DFT results

AlMe2Cl adsorbed on zinc-blende ZnS(110), with one H2S for each top Zn, a third of them split into SH and H, coverage 0.82 × 10¹⁴ cm⁻², molecular state
functional: ωB97M-V//r2SCAN+rVV10
remark: not checked against measurements; counts from the monomer, though the vapour can be largely dimers
adsorption energy (negative if bound): -1.34 eV